| compound | symmetry | system | functional | surface energy [J/m²] |
|---|---|---|---|---|
| defect chalcopyrite cadmium selenogallate | - | (102) surface plane | r2SCAN meta-GGA | 0.50 |
| Y3CBi | Cmmm | (130) surface plane | r2SCAN+rVV10 | 1.13 |
| Pr2Pt4Al3 intermetallic | Cmce | (010) surface plane | r2SCAN meta-GGA | 1.26 |
| LuCo3Be2 intermetallic | P6/mmm | (10-11) surface plane | DFT (PBEsol) | 2.57 |
| Ba4PtO6 | R-3c | (11-20) surface | r2SCAN meta-GGA | 0.70 |
| LiAsF6·3H2O | P63mc | (10-11) surface plane | r2SCAN+rVV10 | 0.23 |
| gallium sesquitelluride (Ga2Te3) | Cc | (021) surface plane | r2SCAN meta-GGA | 0.36 |
| TbAu2Si2 (terbium gold silicide) | I4/mmm | (102) surface plane | r2SCAN meta-GGA | 1.04 |
| Y3GeO7 | C2221 | (011) surface | r2SCAN meta-GGA | 0.86 |
| ScPtAl intermetallic | P63/mmc | (0001) surface plane | r2SCAN meta-GGA | 1.45 |
| Pd5Au | Cmmm | (151) surface | r2SCAN+rVV10 | 1.96 |
| Cd3MnTe4 (cadmium manganese telluride) | Pmm2 | (010) surface plane | r2SCAN+rVV10 | 0.38 |
| La2RhAu | P21/m | (100) surface | r2SCAN meta-GGA | 0.75 |
| W2AlB2 (tungsten aluminum boride) | P4/mbm | (100) surface plane | r2SCAN meta-GGA | 2.75 |
| Ac3Pt8Au | R3m | (10-14) surface | r2SCAN meta-GGA | 1.22 |
| RaTi2O5 (radium titanium oxide) | C2 | (001) surface plane | r2SCAN meta-GGA | 0.87 |
| aluminum orthotantalate (AlTaO4) | C2/m | (010) surface plane | r2SCAN meta-GGA | 1.14 |
| CuMg2AlSe4 (copper magnesium aluminum selenide) | I-42m | (110) surface plane | r2SCAN+rVV10 | 0.63 |
| Ag2In2SeS3 | C2 | (101) surface | r2SCAN meta-GGA | 0.46 |
| Ag2ZnSiTe3S | Cm | (010) surface plane | r2SCAN meta-GGA | 0.36 |
| AgZnInSe3 (silver zinc indium selenide) | C2221 | (310) surface plane | r2SCAN meta-GGA | 0.35 |
| La2Cd6Sn3 intermetallic | P-62m | (20-21) surface plane | r2SCAN meta-GGA | 0.76 |
| Sc2AlB6 (scandium aluminum boride) | Pbam | (111) surface plane | r2SCAN meta-GGA | 2.58 |
| Sb4Te3Se3 | R3m | (11-20) surface | r2SCAN+D4 | 0.45 |